Simulation summary

With hybrid DFT (HSE06), we obtain for BaSr7Pb2Te10 [Amm2] an energy relative to the composition-weighted average of Sr4PbTe5 and Ba4PbTe5 in their I4/mmm forms of 5.444 meV atom⁻¹.